DFT results

- LiInO2 (R-3m, #166): G0W0 from r2SCAN smallest direct quasiparticle gap from G0W0 on top of r2SCAN 4.71 eV, minimum direct gap minus fundamental gap from G0W0 on top of r2SCAN 0.13 eV
- Zr5TiMo12O47Se (P1, #1), start: r²SCAN: G0W0 from r2SCAN smallest direct quasiparticle gap from G0W0 on top of r2SCAN 3.33 eV, minimum direct gap minus fundamental gap from G0W0 on top of r2SCAN 0.01 eV
- SmTiO2N (Pmn21, #31): G0W0 from r2SCAN (remark: 4f levels left out) smallest direct quasiparticle gap from G0W0 on top of r2SCAN 2.93 eV, minimum direct gap minus fundamental gap from G0W0 on top of r2SCAN 0.06 eV
- SrCa2O3 (P-3m1, #164), start: r²SCAN: G0W0 from r2SCAN smallest direct quasiparticle gap from G0W0 on top of r2SCAN 6.34 eV, minimum direct gap minus fundamental gap from G0W0 on top of r2SCAN 0.33 eV
- BaNd2PdO5 (P4/mbm, #127): G0W0 from r2SCAN (remark: 4f levels left out) smallest direct quasiparticle gap from G0W0 on top of r2SCAN 4.32 eV, minimum direct gap minus fundamental gap from G0W0 on top of r2SCAN 0.09 eV
- La3YS6 (P21/m, #11), start: r²SCAN: G0W0 from r2SCAN smallest direct quasiparticle gap from G0W0 on top of r2SCAN 1.99 eV, minimum direct gap minus fundamental gap from G0W0 on top of r2SCAN 0.00 eV
- Sr4SiSe2 (I-42d, #122), start: r²SCAN: G0W0 from r2SCAN smallest direct quasiparticle gap from G0W0 on top of r2SCAN 1.69 eV, minimum direct gap minus fundamental gap from G0W0 on top of r2SCAN 0.00 eV
- DyY3S6 (P21/m), start: r²SCAN: G0W0 from r2SCAN (remark: 4f levels left out) smallest direct quasiparticle gap from G0W0 on top of r2SCAN 1.77 eV, minimum direct gap minus fundamental gap from G0W0 on top of r2SCAN 0.00 eV